First-principles data

formula; symmetry; system; functional; remark; result
AlH2(N(CH3)2) on NiAl(100) terminated by aluminum; -; -; rev-vdW-DF2; this method missed its lab check; "adsorption energy (negative if bound) -3.09 eV; formation energy (against Al(s), CH4(g), NH3(g) and H2(g)) -0.72 eV"
amorphous In-Ga-Zn-O (In:Ga:Zn = 1:3:2); -; "O atom (neighbours Ga at 1.88 Å (which has 4 O), Zn at 1.99 Å (4 O), Zn at 2.08 Å (5 O), Zn at 2.20 Å (4 O); 2.79 Å from the defect) at an O vacancy (charge 0; the missing O was bonded to 2 In and 2 Zn; nearest metals Zn at 1.4 Å, In at 1.8 Å, Zn at 2.3 Å, In at 3.1 Å and Zn at 3.2 Å), broadened by 1 eV, energy scale aligned to the experimental peak of ZnO"; LAK with a full core hole on r2SCAN geometries; "not checked against measurements; a learned potential made the glass"; "peak cross-section of the O K-edge absorption (1st of 5 peaks) 1.18 Mb; peak cross-section of the O K-edge absorption (2nd of 5 peaks) 0.68 Mb; peak cross-section of the O K-edge absorption (3rd of 5 peaks) 0.47 Mb; peak cross-section of the O K-edge absorption (4th of 5 peaks) 0.48 Mb; peak cross-section of the O K-edge absorption (5th of 5 peaks) 0.50 Mb"
dissociation of adsorbed SiH3CH3 into SiH2CH3* and H* on Si-terminated Mo3Si(110) bearing 7.4 CH3 per nm²; -; in-plane cell area 1.35 nm²; RPBE//rev-vdW-DF2; "not checked against measurements; the layer rearranges into a higher form than its reference, and a lower one may exist; the layer rearranges into a lower form than its reference; the layer has a lower arrangement that the search missed"; reaction energy (each species adsorbed separately) -0.53 eV
amorphous InGaZnO4; -; "Zn atom (bonded to 4 O; 3.77 Å from the defect) at an O vacancy (charge +2; the missing O was bonded to 3 In; nearest metals In at 2.1 Å, In at 2.2 Å, In at 2.4 Å, Ga at 3.2 Å and In at 3.3 Å)"; DFT (r2SCAN); "such values missed their lab check; a learned potential made the glass"; "quadrupole coupling C_Q of ⁶⁷Zn -26.5 MHz; field-gradient asymmetry η 0.39"
Rh(111) clean surface; -; reaction W(CO)6 → W(CO)5* + CO* (dissociative adsorption), A = 0.99 nm² per surface cell; RPBE//r2SCAN+rVV10; "not checked against measurements; its electronic state is in doubt; r2SCAN+rVV10's magnetism here may be an artefact"; "adsorption energy before reaction (negative if bound) -0.17 eV; reaction energy (from the separated reactants to the product) -1.29 eV"
near-interfacial H_i defect in an a-La2O3/a-SiO2 stack; -; site 4.0 Å deep on the a-La2O3 side of interface 1, coordination 1 La + 1 O for q = +1, 3 La for q = -1, EF at the a-La2O3 VBM, chemical potential from molecular H2; hybrid DFT (HSE06); "one site in one model; not checked against measurements"; formation energy (charge +1) -3.35 eV
amorphous In-Ga-Zn-O (In:Ga:Zn = 1:1:2); -; "O atom (neighbours Ga at 1.86 Å (which has 4 O), Zn at 2.07 Å (4 O), Zn at 2.19 Å (4 O), In at 2.20 Å (5 O); 2.89 Å from the defect) at an O vacancy (charge 0; the missing O was bonded to 1 In, 1 Ga and 2 Zn; nearest metals Zn at 1.8 Å, In at 1.9 Å, Zn at 1.9 Å, Ga at 2.5 Å and Zn at 3.4 Å)"; HSE06 ΔSCF on r2SCAN geometries; "not checked against measurements; a learned potential made the glass"; core-level O 1s binding-energy shift (relative to its element's mean in the defect-free film) 0.81 eV
Ca-doped GaAs (F-43m, 6.9×10²⁰ cm⁻³, 3.12% of Ga sites substituted); -; periodically repeated neutral dopants, lattice constants fixed at the undoped r2SCAN values, no SOC; LAK on r2SCAN geometries; "the same calculation in HSE06 missed its lab check; the mass is rough, as the band is strongly mixed"; "optical effective mass of the holes 0.589 m_e; unscreened plasma energy 1.27 eV"
P-doped Ru(0001)/bilayer graphene coincidence interface; -; solute coverage of one atom per 0.82 nm², surface unit cells matched 13:16, relative rotation 13.9°, -1% and -1% strain on graphene; rev-vdW-DF2; "the same calculation in r2SCAN missed its lab check; an idealized interface, with no sites tried inside the graphene"; Rice-Wang change in the work of separation per solute atom (negative if embrittling) (solute on the graphene fracture surface) 4.88 eV
interstitial oxygen near the interfaces of SiO2 with the two polar faces of GaN; -; 0.2 Å into the GaN from interface 1, the Ga face, (0001), of GaN against SiO2, bonded to 4 Ga at charge +2, bonded to 3 Ga at charge -2; hybrid DFT (HSE06); "one site in one model; its depth differs with its charge"; "net spin moment (charge state -2) 0.00 μB; length of the O atom's shortest bond, to Ga (charge state -2) 1.775 Å; intrinsic atomic orbital (IAO) charge of the O atom (charge state -2) -0.79 e"
CoSi2; #225; freestanding [110]-oriented nanowire, 1.94 nm in diameter,, 89 atoms per unit cell, composition Co30Si59; DFT (r2SCAN); not checked against measurements; "excess energy over the bulk crystal (0 K, surplus atoms referred to Co metal) 0.329 eV/atom; excess energy per nominal surface area (0 K, surplus atoms referred to Co metal) 2.05 J/m²"
Cl_O defect in a-Ga-Zn-O (Ga/Zn = 5/1); -; at the oxygen site whose three bonds to gallium measured 1.83, 1.84 and 1.92 Å before defect formation; hybrid DFT (HSE06); "a learned potential made the glass; not checked against measurements; one site in one model"; Fermi level, counted upwards from the conduction band minimum, at which the ion takes two electrons and parts into a neutral O vacancy and a distant ion (charge +1) -0.64 eV
gas-phase reaction Al(CH3)3 + SiCl(OSiH3)3 → Al(CH3)2Cl + Si(CH3)(OSiH3)3; -; "second reactant: a molecular model of a chloride; surface modeled: silica"; transition-state theory with Eckart tunneling on r2SCAN-D4//ωB97X-D3(BJ); not checked against measurements; "log10 of the rate constant in cm³ molecule⁻¹ s⁻¹ (100 °C, high-pressure limit) -26.7; log10 of the rate constant in cm³ molecule⁻¹ s⁻¹ (200 °C, high-pressure limit) -24.4; log10 of the rate constant in cm³ molecule⁻¹ s⁻¹ (300 °C, high-pressure limit) -22.9; log10 of the rate constant in cm³ molecule⁻¹ s⁻¹ (400 °C, high-pressure limit) -21.8"
an extra La atom in amorphous Ta50Si20N30; -; relaxed from the largest voids, mean over sites; RPBE on r2SCAN geometries; "not checked against measurements; a learned potential made the glass; an estimate, as the glass settled further at some sites"; solution energy (against bulk La) 0.83 eV
Ge diffusion along the coincident-site Ru(0001)/TiN(111) heterointerface (Ti-terminated TiN); -; periodic interface cell with 16:13 surface cells, 13.9° between the lattices, TiN strain 0.3% × 0.3%; RPBE; "the same calculation in r2SCAN missed its lab check; an idealized interface"; "migration barrier of the pair of substitutional Ge and a vacancy on Ru sites (along [2-1-10]) 2.08 eV; migration barrier of the pair of substitutional Ge and a vacancy on Ru sites (along [01-10]) 2.08 eV"
W(CH3)6* splitting into W(CH3)5* and CH3* on the (112) facet of tetragonal WSi2, Si-terminated, with 7.2 H per nm² preadsorbed; -; in-plane cell area 1.24 nm²; r2SCAN+rVV10//rev-vdW-DF2; "the same calculation in rev-vdW-DF2 missed its lab check on clean surfaces' barriers; any barrier to entering the layer is left out"; energy of the transition state relative to the gas-phase reactant 0.13 eV
SiH2-Si + ClO⁻ reaction (aqueous Si-Si oxidation, Si(100) modeled as an edge of the H-terminated Si10 cage); -; extra explicit H2O: 3, etchant: 1 mol/L, reaction type: multistep oxidation; PBE0-D3(BJ)/SMD//B3LYP-D4; "this method missed its lab check; the change with temperature is unreliable; only the oxidant's O transfer was searched, and its Cl transfer may be much faster"; log10 of the Eyring rate per bond in s⁻¹ (80 °C, 1 mol/L of etchant) 3.5
argutite (GeO2); -; gallium–gallium complex (Ga_Ge–Ga_Ge), charge 0, spin 1, about Cs symmetry, nucleus: Ga with 6 O at 1.87 to 2.08 Å, part of the defect, 2.04 Å from the atom with the most spin; r2SCAN on HSE06 geometries; -; "quadrupole coupling eQVzz/h of ⁶⁹Ga 16.8 MHz; net spin on the atom (in its Voronoi cell) -0.011 electrons"
amorphous In-Zn oxide (In:Zn = 1:2); -; "O atom (bonded to 2 In and 2 Zn; 2.61 Å from the defect) at interstitial H (charge -1; as H on metal; nearest metals Zn at 1.6 Å, Zn at 1.8 Å, Zn at 2.5 Å, In at 2.9 Å and Zn at 3.3 Å)"; HSE06 on r2SCAN geometries; "such values missed their lab check; a learned potential made the glass; usually not the lowest form at this charge; the sign means little, as η is near 1"; quadrupole coupling C_Q of ¹⁷O 2.73 MHz
gaseous GeHI2; -; name: diiodogermyl radical; binary-encounter-Bethe (BEB) theory on G0W0 levels//ωB97X-D3(BJ); this method missed its lab check; peak total electron-impact ionization cross section 15.6 Å²
gaseous SiMe(NH2)2; -; name: diamido(methyl)silicon; binary-encounter-Bethe (BEB) theory on G0W0 levels//ωB97X-D3(BJ); not checked against measurements; "total electron-impact ionization cross section at 8 eV 0.161 Å²; total electron-impact ionization cross section at 10 eV 0.521 Å²; total electron-impact ionization cross section at 12 eV 1.20 Å²; total electron-impact ionization cross section at 15 eV 2.59 Å²; total electron-impact ionization cross section at 20 eV 5.34 Å²; total electron-impact ionization cross section at 30 eV 9.19 Å²"
(2×1) Si(001) with H termination everywhere else; -; "band of the Si-Si stretch of SiH3 bonded to Si (mixed with the motion of the slab's own bonds; one mode per cell) at the reacting site after the step SiH3Cl(g) → SiH3* + Cl* (at the two atoms of one dimer (bare Si and bare Si)), in-plane cell area of 2.4 nm²"; DFT (PBEsol); "not checked against measurements; the product may have lower forms"; infrared intensity (per cell, field normal to the surface) 0.1 km/mol
gas-phase dissociative ionization e⁻ + Y(OH)(OEt)2 → Y(OH)(OEt) + OEt⁺ (rearranged) + 2 e⁻; -; -; CCSD(T)//ωB97X-D3(BJ); not checked against measurements; thermochemical threshold energy at 0 K 11.15 eV
hydroxylated anatase TiO2(001) with 4.7×10¹⁴ cm⁻² terminal OH groups; -; "reaction O-Ti(NMe2)3* → O-TiH(NMe2)2* + MeN=CH2 (β-hydride elimination; following O-H* + Ti(NMe2)4 → O-Ti(NMe2)3* + HNMe2; the grafted Ti is bonded to one O of the surface), A = 1.28 nm² per surface cell"; transition-state theory on rev-vdW-DF2//r2SCAN+rVV10; "not checked against measurements; the products lie above the transition state; the saddle may be that of another motion; the starting surface has a lower form"; "log10 of the rate constant of crossing the barrier in s⁻¹ (100 °C) -13.3; log10 of the rate constant of crossing the barrier in s⁻¹ (200 °C) -7.7; log10 of the rate constant of crossing the barrier in s⁻¹ (300 °C) -4.1; log10 of the rate constant of crossing the barrier in s⁻¹ (400 °C) -1.5"